First-principles data

Q: What does DFT (LDA) give for ordered InP<sub>0.6</sub>As<sub>0.4</sub> [I-4m2] (remark: without LO-TO splitting)?
A: The highest zone-center phonon is 327 cm⁻¹.

Q: What does DFT (PBEsol) give for Ni<sub>2</sub>GeO<sub>4</sub> [Fd-3m] (-0.8% equibiaxial strain in (001))?
A: The hole mass (harmonic mean over directions) is 1.643 m_e, the largest spin moment on one atom is 1.537 μB, the energy relative to the unstrained cell is 1.318 meV/atom and the mean in-plane stress, positive in tension is -2.453 GPa.
When unstrained Ni2GeO4 (cubic, Fd-3m) is measured, the ordered moment is 2.2 μB (for Ni, 4.2 K).